DFT results

Q: What does DFT-LDA give for polar Pca2₁ HfO2 containing La on 12.5% of cation sites together with compensating O-site vacancies on 3.12% of O sites ((001) film, 0% biaxial strain, Hf28La4O62 SQS cell, single domain, axis 1 = long axis, axis 3 ∥ P (fluorite reference)) (remark: not checked against measurements)?
A: The piezoelectric stress constant e33 is -0.68 C/m2, the piezoelectric stress constant e31 is -0.39 C/m2, the piezoelectric stress constant e32 is -1.33 C/m2, the piezoelectric stress constant e15 is 0.17 C/m2 and the piezoelectric stress constant e24 is 0.60 C/m2.